Computed values

When a sheet of InGaSeTe (Cm) (2 layers) is calculated with PET-MAD-S 1.6+D3(BJ) (machine-learned potential), the cleavage energy Ecl is 0.25 J/m². We ran MACE-MPA-0+D3(BJ) (machine-learned potential) on a sheet of WSSe (Cm) (1 layer) and found that its cleavage energy Ecl is 0.52 J/m². When a 2D sheet of graphite (carbon) (P6_3/mmc, hexagonal) (2-layer) is calculated with rVV10, the cleavage energy Ecl is 0.49 J/m².